Simulation summary

Compound & Case & Functional & Remark & Result \\
\hline
amorphous HfO2 surface with an OH density of 6.7 nm⁻² & reaction GeCl4 → GeCl3* + Cl*, cell footprint 1.19 nm² & r2SCAN+rVV10 & one patch of a glass that a learned potential made & Bader atomic charge of the Hf atom taking part in the reaction, at the transition state 2.69 e; Bader atomic charge of the O atom taking part in the reaction, at the transition state -1.25 e; Bader atomic charge of the Ge atom taking part in the reaction, at the transition state 2.19 e; Bader atomic charge of the Cl atom taking part in the reaction, at the transition state -0.75 e \\
clean CoSi2(111) terminated by a Si-Co-Si trilayer & reaction HfCl4 → HfCl3* + Cl* at a full inhibitor layer of butanethiol (bound by BuSH → C4H9S* + H*; 3.6 per nm²), cell footprint 1.10 nm² & r2SCAN+rVV10 & an unconfirmed saddle & Bader atomic charge of the Hf atom taking part in the reaction, at the transition state 2.21 e; Bader atomic charge of the Cl atom taking part in the reaction, at the transition state -0.73 e \\